DFT results

Calculations on GaB₅N₃P₃ (space group No. 8) with DFT-PBEsol yield a formation enthalpy of -0.28 eV per atom.
With DFT-PBEsol, we obtain for Co2NiAg3 (space group P3m1) (+2% biaxial strain in the (0001) plane) a calculated band gap of 0.00 eV.
Calculations on Na₂CaGe (space group No. 225) with hybrid DFT (HSE06) yield an atomic volume of 24.2 Å3/atom.
Calculations on CrRuGa (space group No. 156) with MACE-MPA-0 (machine-learned potential) yield a Hill-averaged shear modulus G_H of 80.80 GPa, a VRH-averaged elastic modulus E of 209.0 GPa, a C11 of 280.9 GPa, a C12 of 105.7 GPa, a C13 of 110.4 GPa and a C33 of 304.9 GPa.
With PBEsol+DMFT, we obtain for HfVSe₃Te (space group No. 156) a largest long-lived d-shell local moment in the paramagnetic state of 1.234 Bohr magnetons, a maximum equal-time d-shell moment of 2.148 Bohr magnetons and a mass enhancement m*/m of 2.252.
Calculations on CdHgSeTe (space group No. 129) with DFT (LDA) yield a density of states N(E) averaged over approximately E_F ± 0.2 eV of 0.472 states/eV per atom.
Calculations on La₅CoSn (space group No. 123) ((001) plane strained biaxially by -1.2%) with DFT-PBEsol yield a density of states N(E) averaged over approximately E_F ± 0.2 eV of 1.213 states/eV per atom, a strain energy per atom of 2.201 meV/atom and a mean in-plane stress (negative in compression) of -0.973 GPa.
Calculations on chalcopyrite silver gallium sulfide (space group No. 122) ((100) plane strained biaxially by +0.8%) with SG4 yield an average electron effective mass of 0.14 m_e.
With MS-B86bl, we obtain for Mn3Fe3PdNi (space group Cmcm) a magnetization M of 2.07 Bohr magnetons per atom.
With PBEsol0, we obtain for InMgTiCl₆ (space group No. 149) a magnetization M of 0.11 Bohr magnetons per atom.
Calculations on HfFe₂Al (space group No. 123) (P4/mmm site ordering, fraction of unlike pairs = 67%) with TM (remark: doubtful: it includes the strain energy of another functional's geometry) yield a relative energy E_rel (reference: Fm3̄m ordering) of 43.17 meV/atom.
With DFT (r2SCAN), we obtain for WNi₂Si₃ (space group No. 26) ((100) plane strained biaxially by -1.5%) a density of states N(E) averaged over approximately E_F ± 0.4 eV of 0.214 states/eV per atom, a strain energy per atom of 5.411 meV/atom and a mean in-plane stress (negative in compression) of -4.519 GPa.